DFT results

Task: estimate the r2SCAN meta-GGA result for diffusion of the pair of substitutional Al and a vacancy on Si sites along the Σ5 (310)[001] symmetric tilt grain boundary in fluorite NiSi2 (remark: not checked against measurements).
Answer: defect formation energy at the boundary minus that of the same defect in bulk NiSi2 0.46 eV